Computed values

zinc-blende InBi(110) surface (slab thickness = 9.7 Å) was studied in PET-OMat-S (machine-learned potential), where its surface energy equals 0.24 J/m2.

InGa5P3As3(10-10) surface in P31m (slab thickness = 12.0 Å) was studied in PW91 (remark: doubtful: it includes the strain energy of another functional's geometry), where its surface energy equals 0.50 J/m2.

Within DFT-PBEsol, the (100) surface of Pt3Au2Cu in C2/m (17.0 Å film) is found to have a surface energy of 1.88 J/m2.

The (110) surface of MgO in Fm-3m (14.9 Å film) was studied in rigid-ion Morse (force field), where its surface energy equals 2.02 J/m2. Experiment gives MgO (Fm-3m) a surface energy of 1.2 J/m² (single crystal, solid-vapour).